Computed values

When RaCo2F6 (space group Fm-3m) is calculated with HSE06, the volume is 15.2 Å³ per atom.
We ran r2SCAN on Zn2GeSiAs4 (space group I-4) and found that its net moment is 0.00 μB per atom.
We ran a learned potential, on slabs that it relaxed and DFT didn't on SrMg4Te5 (space group P213) and found that its mean surface energy of the equilibrium shape, from slabs that a learned potential relaxed and DFT didn't is 0.45 J/m², its share of the equilibrium shape on its main form of face, from slabs that a learned potential relaxed and DFT didn't is 43 %, its flatness of the equilibrium shape, from slabs that a learned potential relaxed and DFT didn't is 1, its elongation of the equilibrium shape, from slabs that a learned potential relaxed and DFT didn't is 1 and its sphericity of the equilibrium shape, from slabs that a learned potential relaxed and DFT didn't is 0.95.
When K2PdAs2 (space group Cmcm) is calculated with r²SCAN+rVV10, the volume is 26.1 Å³ per atom.
When double perovskite Ba2LuNbO6 is calculated with LDA, the energy of formation is -3.48 eV per atom.
We ran r2SCAN on Mn8Ge2B3 (space group Pmmn) and found that its net moment is 0.00 μB per atom.
When Ni27Bi15S16 (space group P1) is calculated with r2SCAN, the largest atomic moment is 0.50 μB, the magnetisation is 0.00 T, the size of the spin polarisation at Fermi level is 0.00 % and the lead of parallel spins over the best other order is -4 meV per magnetic atom.
We ran r²SCAN+rVV10 on the (101) surface of PdRuTe4 (space group P21/c) and found that its work function is 4.88 eV.
We ran HSE06 on Tl2WO6 (space group P321) and found that its calculated least direct gap is 2.42 eV.
When Zr2Ru3OsSi2 (space group R3m) is calculated with r2SCAN, the energy of formation is -0.71 eV per atom.
When an Ac2Pd6Si(0001) slab (space group R-3m) is calculated with r2SCAN, the work function is 3.92 eV.
We ran r2SCAN on ZnRe2N4 (space group Pbcm) and found that its net moment is 0.00 μB per atom.